DFT results

orthorhombic Pd$_{8}$AuGe$_{2}$ in #71; DFT-r2SCAN; Re ε$_{r}$ at 633 nm wavelength -10; optical dielectric constant (imaginary part, 633 nm) 19
orthorhombic SrPtGa$_{4}$ in #63; DFT-r2SCAN; Re ε$_{r}$ at 633 nm wavelength -12; optical dielectric constant (imaginary part, 633 nm) 23
La2CuZn in P4/mmm; DFT-r2SCAN; Re ε$_{r}$ at 633 nm wavelength -3.9; optical dielectric constant (imaginary part, 633 nm) 18
Sc4RhAg2In in R-3m; DFT-r2SCAN; Re ε$_{r}$ at 633 nm wavelength -0.45; optical dielectric constant (imaginary part, 633 nm) 12
hexagonal Ti$_{4}$GeC$_{2}$Bi in #187; DFT-r2SCAN; Re ε$_{r}$ at 633 nm wavelength 0.80; optical dielectric constant (imaginary part, 633 nm) 20
monoclinic Ag$_{2}$In$_{4}$Ga in #12; DFT-r2SCAN; Re ε$_{r}$ at 633 nm wavelength -30; optical dielectric constant (imaginary part, 633 nm) 22
monoclinic Ag$_{7}$Au$_{5}$ in #12; DFT-r2SCAN; Re ε$_{r}$ at 633 nm wavelength -16; optical dielectric constant (imaginary part, 633 nm) 2.5
monoclinic Ti$_{4}$GaSn in #12; DFT-r2SCAN; Re ε$_{r}$ at 633 nm wavelength 5.7; optical dielectric constant (imaginary part, 633 nm) 23
orthorhombic KBaHg$_{4}$ in #44; DFT-r2SCAN; Re ε$_{r}$ at 633 nm wavelength 0.02; optical dielectric constant (imaginary part, 633 nm) 14
orthorhombic Hf$_{4}$CuSi$_{3}$ in #25; DFT-r2SCAN; Re ε$_{r}$ at 633 nm wavelength 5.0; optical dielectric constant (imaginary part, 633 nm) 20
tetragonal YPt$_{7}$Si$_{2}$ in #139; DFT-r2SCAN; Re ε$_{r}$ at 633 nm wavelength 2.6; optical dielectric constant (imaginary part, 633 nm) 25
orthorhombic ScZr$_{2}$Ni in #63; DFT-r2SCAN; Re ε$_{r}$ at 633 nm wavelength -3.2; optical dielectric constant (imaginary part, 633 nm) 25
monoclinic Ba$_{6}$Se$_{3}$SCl$_{2}$ in #12; r2SCAN+rVV10; Re ε$_{r}$ at 633 nm wavelength 1.4; optical dielectric constant (imaginary part, 633 nm) 0.26
orthorhombic Sr$_{3}$Pt$_{4}$Al$_{4}$ in #63; DFT-r2SCAN; Re ε$_{r}$ at 633 nm wavelength -6.4; optical dielectric constant (imaginary part, 633 nm) 16
In3Ga8Al3 in Immm; DFT-r2SCAN; Re ε$_{r}$ at 633 nm wavelength -50; optical dielectric constant (imaginary part, 633 nm) 30
Pd3PtGe4 in Pm; DFT-r2SCAN; Re ε$_{r}$ at 633 nm wavelength 3.4; optical dielectric constant (imaginary part, 633 nm) 22
orthorhombic CaCoIr in #74; DFT-r2SCAN; Re ε$_{r}$ at 633 nm wavelength -3.1; optical dielectric constant (imaginary part, 633 nm) 24
orthorhombic TaNb$_{6}$Mo$_{5}$ in #65; DFT-r2SCAN; Re ε$_{r}$ at 633 nm wavelength -3.2; optical dielectric constant (imaginary part, 633 nm) 21
monoclinic Ca$_{2}$Rh$_{2}$Ga$_{3}$ in #12; DFT-r2SCAN; Re ε$_{r}$ at 633 nm wavelength -2.1; optical dielectric constant (imaginary part, 633 nm) 12
tetragonal Hf$_{2}$Ru$_{3}$Ga in #123; DFT-r2SCAN; Re ε$_{r}$ at 633 nm wavelength 14; optical dielectric constant (imaginary part, 633 nm) 17
rhombohedral La$_{6}$CoRh$_{2}$Au in #146; DFT-r2SCAN; Re ε$_{r}$ at 633 nm wavelength -1.5; optical dielectric constant (imaginary part, 633 nm) 18
hexagonal Pr$_{2}$Ni$_{12}$P$_{7}$ in #174; DFT-r2SCAN; Re ε$_{r}$ at 633 nm wavelength -0.69; optical dielectric constant (imaginary part, 633 nm) 15
orthorhombic SrCaRh$_{2}$In$_{4}$ in #38; DFT-r2SCAN; Re ε$_{r}$ at 633 nm wavelength -3.6; optical dielectric constant (imaginary part, 633 nm) 11
SrCaPtAg in Amm2; DFT-r2SCAN; Re ε$_{r}$ at 633 nm wavelength -3.1; optical dielectric constant (imaginary part, 633 nm) 16
tetragonal Sr$_{2}$Pt$_{3}$AuSb$_{4}$ in #115; DFT-r2SCAN; Re ε$_{r}$ at 633 nm wavelength -2.2; optical dielectric constant (imaginary part, 633 nm) 11
monoclinic La$_{3}$In$_{4}$Ga$_{2}$ in #12; DFT-r2SCAN; Re ε$_{r}$ at 633 nm wavelength 4.8; optical dielectric constant (imaginary part, 633 nm) 17
Nb3Co4Ga2 in P-3m1; DFT-r2SCAN; Re ε$_{r}$ at 633 nm wavelength 17; optical dielectric constant (imaginary part, 633 nm) 31
Ni2Ga3 in P-3m1; DFT-r2SCAN; Re ε$_{r}$ at 633 nm wavelength 3.9; optical dielectric constant (imaginary part, 633 nm) 17
hexagonal La$_{3}$RhPt$_{2}$In$_{3}$ in #189; DFT-r2SCAN; Re ε$_{r}$ at 633 nm wavelength -1.2; optical dielectric constant (imaginary part, 633 nm) 18
orthorhombic SrPtAl in #57; DFT-r2SCAN; Re ε$_{r}$ at 633 nm wavelength 4.9; optical dielectric constant (imaginary part, 633 nm) 16
trigonal LaSb$_{2}$O$_{6}$ in #162; DFT-r2SCAN; Re ε$_{r}$ at 633 nm wavelength 4.0; optical dielectric constant (imaginary part, 633 nm) 1.4
La2Rh4PtB4 in Fmmm; DFT-r2SCAN; Re ε$_{r}$ at 633 nm wavelength 1.2; optical dielectric constant (imaginary part, 633 nm) 18